Formula; Case; Theory; Remark; Smallest bonded Hf–O distance [Å]; Hf-O bond length (max) [Å]; Smallest bonded Hf–F distance [Å]; Hf-F bond length (max) [Å]
fluorinated (001) surface of monoclinic HfO2 with a bridging F coverage of 7.6 nm⁻²; "surface Hf atom (bonded to 5 O and 2 F; 1.4 Å below the surface's top heavy atom; one of 4 alike)"; r2SCAN+rVV10; "one of several forms of this termination; the surface is metastable, as it has a lower form"; 1.96; 2.29; 2.12; 2.14